Task: estimate the PBEsol on HSE06 geometries result for a complex of a vacancy on the Al sublattice and a Zr-for-Al substitution in aluminium nitride (AlN) (charge 0, spin 1, about Cs symmetry, nucleus: Al with 4 N at 1.87 to 1.89 Å, 1.87 Å from the atom with the most spin, mean of 2 alike, the higher in isotropic coupling's size of 2 such) (remark: the isotropic part lacks core polarization).
Answer: isotropic hyperfine parameter a for ²⁷Al -12.6 MHz and b(²⁷Al) = (A∥ − A_iso)/2 0.48 MHz

Q: What does r2SCAN on HSE06 geometries give for a complex of a H interstitial and a Zr-for-Al substitution in alpha-aluminium oxide (charge -2, spin 1, about C3 symmetry, nucleus: Al with 6 O at 1.83 to 2.02 Å, 3.44 Å from the atom with the most spin, mean of 3 alike) (remark: the isotropic part lacks core polarization)?
A: The isotropic hyperfine parameter a for ²⁷Al is 5.52 MHz and the b(²⁷Al) = (A∥ − A_iso)/2 is 0.51 MHz.